First-principles data

Calculations on C14H12CuN2O8S2 [P-1, #2] with r²SCAN+rVV10 yield a minimum hydrogen–oxygen bond distance d_min of 0.97 angstrom, a minimum hydrogen–carbon bond distance d_min of 1.08 angstrom, a minimum carbon–oxygen bond distance d_min of 1.24 angstrom, a minimum nitrogen–carbon bond distance d_min of 1.37 angstrom, a dNN(C–C) of 1.38 angstrom and a minimum oxygen–sulfur bond distance d_min of 1.44 angstrom.

With r²SCAN+rVV10, we obtain for LaCe3Se4 (lanthanum cerium selenide) [Cmmm, #65] a minimum cerium–selenium bond distance d_min of 2.99 angstrom and a minimum lanthanum–selenium bond distance d_min of 3.03 angstrom.

Calculations on MnGe2Br6 [C2/m] with r²SCAN+U+rVV10 yield a minimum manganese–bromine bond distance d_min of 2.68 angstrom and a minimum germanium–bromine bond distance d_min of 2.76 angstrom.

With r2SCAN, we obtain for RbNpN2 [C2/m] a minimum neptunium–nitrogen bond distance d_min of 1.98 angstrom and a minimum rubidium–nitrogen bond distance d_min of 3.05 angstrom.

Calculations on H2S·2HF [P1, #1] with r²SCAN+rVV10 yield a minimum hydrogen–fluorine bond distance d_min of 0.95 angstrom and a minimum hydrogen–sulfur bond distance d_min of 1.35 angstrom.

With r2SCAN, we obtain for intermetallic ScRuAl [Imma, #74] a minimum ruthenium–aluminum bond distance d_min of 2.56 angstrom and a minimum scandium–ruthenium bond distance d_min of 2.77 angstrom.

Calculations on C6H8AgIN2 [P-1, #2] with r²SCAN+rVV10 yield a minimum nitrogen–hydrogen bond distance d_min of 1.02 angstrom, a minimum carbon–hydrogen bond distance d_min of 1.08 angstrom, a minimum carbon–nitrogen bond distance d_min of 1.34 angstrom, a minimum silver–nitrogen bond distance d_min of 2.33 angstrom and a minimum silver–iodine bond distance d_min of 2.82 angstrom.

With r2SCAN, we obtain for intermetallic Pt4AgZn8 [Pmm2, #25] a minimum silver–zinc bond distance d_min of 2.53 angstrom, a minimum platinum–zinc bond distance d_min of 2.57 angstrom and a dNN(Zn–Zn) of 2.58 angstrom.

Calculations on Y3Zr3IrTe2 (yttrium zirconium iridium telluride) [P-62m, #189] with r2SCAN yield a minimum zirconium–iridium bond distance d_min of 2.72 angstrom and a minimum yttrium–tellurium bond distance d_min of 3.15 angstrom.

With r2SCAN, we obtain for La3NiSi3 [Imm2] a minimum nickel–silicon bond distance d_min of 2.27 angstrom, a dNN(Si–Si) of 2.51 angstrom, a minimum lanthanum–nickel bond distance d_min of 3.03 angstrom and a minimum lanthanum–silicon bond distance d_min of 3.13 angstrom.

With r2SCAN, we obtain for CuBr (copper monobromide) [P63/mmc, #194] a minimum copper–bromine bond distance d_min of 2.37 angstrom.

With r2SCAN, we obtain for intermetallic Mg2PdAg [P4/mmm, #123] a minimum magnesium–silver bond distance d_min of 2.80 angstrom and a minimum magnesium–palladium bond distance d_min of 2.80 angstrom.

With r2SCAN, we obtain for TaVCo2Ge2 [Pm] a minimum cobalt–germanium bond distance d_min of 2.34 angstrom, a minimum vanadium–cobalt bond distance d_min of 2.34 angstrom and a minimum tantalum–cobalt bond distance d_min of 2.43 angstrom.

Calculations on intermetallic Y2Ag4Al3 [Fmmm, #69] with r2SCAN yield a dNN(Al–Al) of 2.66 angstrom, a dNN(Ag–Ag) of 2.76 angstrom and a minimum yttrium–silver bond distance d_min of 3.11 angstrom.

Calculations on GdB2 (gadolinium diboride) [P6/mmm, #191] with r2SCAN yield a dNN(B–B) of 1.90 angstrom and a minimum gadolinium–boron bond distance d_min of 2.75 angstrom.

Calculations on Nb3FeRu2 [Cmmm] with r2SCAN yield a minimum niobium–iron bond distance d_min of 2.68 angstrom and a minimum niobium–ruthenium bond distance d_min of 2.70 angstrom.

Calculations on Cs2PaSeI5 [I4mm] with r²SCAN+rVV10 yield a minimum protactinium–selenium bond distance d_min of 2.54 angstrom, a minimum protactinium–iodine bond distance d_min of 3.00 angstrom and a minimum cesium–iodine bond distance d_min of 4.10 angstrom.

With r2SCAN, we obtain for intermetallic HfFeIrAl [F-43m, #216] a minimum iron–aluminum bond distance d_min of 2.66 angstrom, a minimum hafnium–iron bond distance d_min of 2.66 angstrom and a minimum hafnium–iridium bond distance d_min of 2.66 angstrom.

With r²SCAN+rVV10, we obtain for RaCuCmS3 [Cmcm] a minimum copper–sulfur bond distance d_min of 2.34 angstrom, a dNN(Cm–S) of 2.73 angstrom and a minimum radium–sulfur bond distance d_min of 3.22 angstrom.

With r2SCAN, we obtain for intermetallic Y3Pd2Al [P4/mmm, #123] a minimum yttrium–palladium bond distance d_min of 3.00 angstrom and a minimum yttrium–aluminum bond distance d_min of 3.15 angstrom.

With r²SCAN+U, we obtain for SrCoPuO6 (strontium cobalt plutonium oxide) [P-31c, #163] a minimum cobalt–oxygen bond distance d_min of 1.92 angstrom, a minimum plutonium–oxygen bond distance d_min of 2.00 angstrom and a minimum strontium–oxygen bond distance d_min of 2.51 angstrom.

With r²SCAN+U+rVV10, we obtain for LaFe2Br8 (lanthanum iron bromide) [Cm, #8] a minimum iron–bromine bond distance d_min of 2.29 angstrom and a minimum lanthanum–bromine bond distance d_min of 2.87 angstrom.

Calculations on YZrAg4 [P4/mmm] with r2SCAN yield a dNN(Ag–Ag) of 2.93 angstrom, a minimum zirconium–silver bond distance d_min of 2.93 angstrom and a minimum yttrium–silver bond distance d_min of 3.04 angstrom.

With r2SCAN, we obtain for intermetallic Sc8RhAu2 [C2/m, #12] a minimum scandium–rhodium bond distance d_min of 2.68 angstrom and a minimum scandium–gold bond distance d_min of 2.70 angstrom.